Computed values

* Pd₂Si (palladium silicide) [P6̄2m, no. 189], boron interstitial migration, highest-lying saddle configuration for diffusion in 3D, boron neighboured by 4 Pd and 2 Si, host silicon dislodged from lattice sites: r2SCAN closest B-Pd contact 2.00 Å, closest B-Si contact 2.06 Å, distance from B to the nearest ideal Si lattice site (vacant) 1.36 Å, B jump distance 2.25 Å